When Pd_Li in tetragonal LiAgO (P-42m) (substituted fraction x = 1/8) is calculated with hybrid DFT (HSE06), the computed maximum gap around the Fermi energy is 1.007 eV and the computed occupied-unoccupied gap is 0.000 eV. We ran SevenNet-0 (machine-learned potential) on the orthorhombic FeNiB (010) surface (Ima2) (slab thickness = 7.5 Å) and found that its surface energy γ is 2.41 J/m^2.